1. PbFCl-type CaHBr, sheet, 2L: PBE+D3(BJ) (remark: doubtful) z_max − z_min of the atomic positions 13.08 Å, average layer-to-layer distance 7.812 Å
2. HfSeTe, Nb substituting for Hf in a sheet, with 14.3% niobium: DFT (PBEsol) z_max − z_min of the atomic positions 3.405 Å, mean dopant–neighbour distance over the 6 closest atoms 2.708 Å, ΔA_atom/A_atom -2.828 %
3. TaTi2Se6, P substituting for Se (next to 3 Ti) in a sheet, with 5.56% phosphorus: DFT (r2SCAN) z_max − z_min of the atomic positions 3.138 Å, mean dopant–neighbour distance over the 3 closest atoms 2.389 Å, ΔA_atom/A_atom 0.109 %
4. ordered Sb2S0.5SeTe1.5, neutral vacant Se site (3-fold site) in a sheet, calculated in a cell of 20 atoms: DFT (PBEsol) z_max − z_min of the atomic positions 7.234 Å, average outward movement of the atoms coordinating the defect site -0.034 Å, maximum host-atom displacement Δr_max 0.120 Å
5. BiSbSeTe2, neutral Sb vacancy (next to 6 Te) in a sheet, 20-atom cell: DFT (PBE) z_max − z_min of the atomic positions 7.394 Å, average outward movement of the atoms coordinating the defect site -0.453 Å, maximum host-atom displacement Δr_max 2.433 Å
6. Ti2N2ClBr, neutral Cl-on-Br antisite in a sheet, 24-atom cell: DFT (PBE) z_max − z_min of the atomic positions 5.375 Å, average outward movement of the atoms coordinating the defect site -0.007 Å, maximum host-atom displacement Δr_max 0.036 Å
7. BiSb3Te6, neutral vacant Te site (site 1 of 6) in a sheet, calculated in a cell of 20 atoms: DFT (PBEsol) z_max − z_min of the atomic positions 7.347 Å, average outward movement of the atoms coordinating the defect site -0.087 Å, maximum host-atom displacement Δr_max 0.245 Å
8. SnO, neutral vacant O site in a sheet, calculated in a cell of 36 atoms: DFT (PBEsol) z_max − z_min of the atomic positions 2.482 Å, average outward movement of the atoms coordinating the defect site -0.102 Å, maximum host-atom displacement Δr_max 0.328 Å
9. Hf2ZrSe6, Ta substituting for Hf in a sheet, with 16.7% tantalum: DFT (PBEsol) z_max − z_min of the atomic positions 3.220 Å, mean dopant–neighbour distance over the 6 closest atoms 2.599 Å, ΔA_atom/A_atom -1.752 %
10. Sb2SeTe2, neutral Sb vacancy (next to 3 Se and 3 Te) in a sheet, 35-atom cell: DFT (PBEsol) z_max − z_min of the atomic positions 7.286 Å, average outward movement of the atoms coordinating the defect site 0.104 Å, maximum host-atom displacement Δr_max 0.272 Å
11. K2SiF6, (110) film, about 12 Å thick, with H for the outermost F: DFT (PBE) z_max − z_min of the atomic positions 11.03 Å, substituent–host NN distance in the slab 1.542 Å
12. Sn2ZnO3, neutral vacant O site (next to 1 Sn and 3 Zn) in a sheet, calculated in a cell of 36 atoms: DFT (PBE) z_max − z_min of the atomic positions 3.918 Å, average outward movement of the atoms coordinating the defect site -0.047 Å, maximum host-atom displacement Δr_max 1.097 Å